DFT results

At the r2SCAN level, Ta3Al2C in P4132 shows a total magnetic moment per atom of 0.00 μB/atom.
At the HSE06 level, Y2TeO6 in P42/mnm shows a total magnetic moment per atom of 0.00 μB/atom.
According to r2SCAN+rVV10, ordered Hg0.5Cd0.5In2Se4 in F-43m has a total magnetic moment per atom of 0.00 μB/atom.
According to r2SCAN, ZrV26 in Im-3m has a total magnetic moment per atom of 0.00 μB/atom.
According to r2SCAN, RbGaSi2S6 in P1 has a total magnetic moment per atom of 0.00 μB/atom.
At the MS2 level, Lu6Os6Ga16Si in Fm-3m shows a total magnetic moment per atom of 0.00 μB/atom.
At the r2SCAN level, MgAl2SiP4 in I-42m shows a total magnetic moment per atom of 0.00 μB/atom.
At the r2SCAN level, LiNbO3-type MgSnO3 shows a total magnetic moment per atom of 0.00 μB/atom.
At the HSE06+D3 level, BiCuP2Se6 in P-31c shows a total magnetic moment per atom of 0.00 μB/atom.
At the PBEsol level, MAX-phase Hf2SnN shows a total magnetic moment per atom of 0.00 μB/atom.
At the r2SCAN level, Y7Ga16Sb in Amm2 shows a total magnetic moment per atom of 0.00 μB/atom.
At the r2SCAN+rVV10 level, CdBe4Te5 in C2 shows a total magnetic moment per atom of 0.00 μB/atom.
At the r2SCAN level, ordered Cs0.5Rb0.5 in Pmma shows a total magnetic moment per atom of 0.05 μB/atom.
According to r2SCAN, HfPd7 in Fm-3m has a total magnetic moment per atom of 0.00 μB/atom.
According to PBEsol, Mg3HfPd4Cd2 in C2/m has a total magnetic moment per atom of 0.00 μB/atom.
According to r2SCAN, YBi2Mn3O11 in Pn-3 has a total magnetic moment per atom of 0.47 μB/atom.
According to r2SCAN+rVV10, Al3AsP2 in Cc has a total magnetic moment per atom of 0.00 μB/atom.
According to r2SCANh, Ag15ZnGeP15N32 in I-4 has a total magnetic moment per atom of 0.00 μB/atom.
According to r2SCAN+rVV10, Cs3Li2SiSe2 in P-42m has a total magnetic moment per atom of 0.00 μB/atom.
At the r2SCAN+rVV10 level, Sr3Pt2Sb2I in R-3m shows a total magnetic moment per atom of 0.00 μB/atom.
At the r2SCAN level, ordered Ti2W0.5Mo0.5Bi in P4/mmm shows a total magnetic moment per atom of 0.00 μB/atom.
According to r2SCAN+rVV10, Na5Sr5Sm6SbS15 in I-4m2 (remark: 4f moments left out) has a total magnetic moment per atom of 0.00 μB/atom.
At the revTPSS level, NiAu8 in I4/mmm shows a total magnetic moment per atom of 0.00 μB/atom.
At the r2SCAN level, BaFe3Si3 in P6_3/m shows a total magnetic moment per atom of 0.01 μB/atom.